Computed values

H-terminated Si(001)-(2×1) under +3.0% in-plane strain, neutral Te atom on Si's site, lateral cell area of 2.51 nm² by rev-vdW-DF2//r²SCAN+rVV10 (remark: r2SCAN+rVV10 missed its lab check) -> layer-9-to-layer-6 segregation energy, negative values favour segregation 0.00 eV, E_seg (layer 9 → layer 1), with that site's H released as ½ H2(g), negative if favorable -1.39 eV
H-covered 2×1 reconstruction of diamond(001), neutral Si atom on C's site, lateral cell area of 1.01 nm² by RPBE//r²SCAN+rVV10 (remark: r2SCAN+rVV10 missed its lab check) -> layer-9-to-layer-6 segregation energy, negative values favour segregation -0.03 eV